First-principles data

ZnIn2Se4 (I-4) by r2SCAN and r2SCAN+rVV10 (remark: signs depend on the cell's orientation) → lattice-mediated part of the Pockels coefficient r63 0.82 pm/V, lattice-mediated part of the Pockels coefficient r41 0.28 pm/V, lattice-mediated part of the Pockels coefficient r51 0.26 pm/V, lattice-mediated part of the Pockels coefficient r13 0.14 pm/V
ScGdO3 (#148) by DFT (r2SCAN) → F_vib(50 K) 59 meV per atom, F_vib(100 K) 58 meV per atom, F_vib(200 K) 48 meV per atom, F_vib(298 K) 31 meV per atom, F_vib(600 K) -60 meV per atom, F_vib(1000 K) -237 meV per atom
TaBiO4 (#30), hole carriers by HSE06 + spin-orbit coupling → Seebeck coefficient at 900 K and a carrier concentration of 1e+18 cm⁻³ 819 μV K⁻¹, Seebeck coefficient at 900 K and a carrier concentration of 1e+19 cm⁻³ 620 μV K⁻¹, Seebeck coefficient at 900 K and a carrier concentration of 1e+20 cm⁻³ 422 μV K⁻¹, Seebeck coefficient at 900 K and a carrier concentration of 1e+21 cm⁻³ 227 μV K⁻¹
AlZn2O2N (#36), temp. 600 K by DFT (r2SCAN) → a-axis phonon thermal conductivity κ_ph 10 W/mK, κ_lat (b axis) 12 W/mK, lattice thermal conductivity along the c axis 12 W/mK